DFT results

Within r²SCAN, AuPt2Y3Zn3 (P-62m, #189) (remark: metallic, and in good metals electrons carry most of the heat) is found to have a bulk over shear modulus of 3.09, a longitudinal sound speed of 3.93 km/s, a transverse sound speed of 1.87 km/s, a mean sound speed of 2.10 km/s, a Debye temperature of 232 K and a minimum lattice thermal conductivity of 0.58 W/(m K). Within r2SCAN+rVV10, Ca3ScTe6Y2 (C2/m, #12) is found to have a reflectance (450 nm) of 22 %, a reflectance (550 nm) of 14 %, a reflectance (633 nm) of 11 % and a reflectance (650 nm) of 11 %. Within r²SCAN, Sc12Co6Ge (Im-3) is found to have a site moments (Sc) of -0.13 μB and a site moments (Co) of 0.71 μB. AgF3Hg (R3c, #161) was studied in r²SCAN, where its energy of formation equals -1.4 eV/atom.